bare (001) surface of the monoclinic polymorph of ZrO2, ordered monolayer of the carboxylic acid C13H26O2 (R-COOH → RCOO* + H*, R = dodecyl, H* on a surface anion), 2.48 molecules per nm², 2 per cell by rev-vdW-DF2 (remark: this kind of calculation missed its lab check; such tilts were far too large; includes a rearrangement of the surface) → mean tilt angle θ of the tails relative to the surface normal 63 °